DFT results

According to PBEsol on r2SCAN+rVV10 geometries, a t-phase (P42/nmc) ZrO2(100) capacitor with shorted top and bottom Mo(110) electrodes (8 cation planes thick, clamped to the polar phase's lattice, pseudocubic indices, fourfold axis in the plane along the polar phase's long axis, bcc Mo strained to fit the film, abrupt single-domain model) (remark: not checked against measurements) has a magnitude of E⊥ in the film of 0.0 MV/cm.
According to r2SCAN+rVV10, a short-circuited WSi2(001)/Hf0.5Zr0.5O2(001)/WSi2(001) capacitor with a ferroelectric Pca2_1 film and Si-terminated electrodes (8 cation planes thick, ordered alloy, tetragonal WSi2 strained to fit the film, abrupt single-domain model, polarization counted from cubic fluorite) (remark: not checked against measurements) has an E⊥ in the film (normal to the film plane, negative if opposing P) of 3.4 MV/cm.
At the RPBE on r2SCAN+rVV10 geometries level, a shorted capacitor of polar (Pca21) Hf0.5Zr0.5O2 (001) between W(110) electrodes (8 cation planes thick, ordered alloy, bcc W strained to fit the film, abrupt single-domain model, polarization counted from cubic fluorite, with W in place of all the outermost cations and 1 O added for each outermost cation at its top interface, polarized toward the top interface) (remark: not checked against measurements) shows an E⊥ in the film (normal to the film plane, negative if opposing P) of -1.0 MV/cm.
At the r2SCAN+rVV10 level, a shorted capacitor of polar (Pca21) Hf0.5Zr0.5O2 (001) between Mo(110) electrodes (8 cation planes thick, ordered alloy, bcc Mo strained to fit the film, abrupt single-domain model, polarization counted from cubic fluorite, with W in place of all the outermost cations and 1 O added for each outermost cation at its top interface, polarized away from the top interface) (remark: not checked against measurements; the film became distorted at an interface) shows an E⊥ in the film (normal to the film plane, negative if opposing P) of -4.3 MV/cm.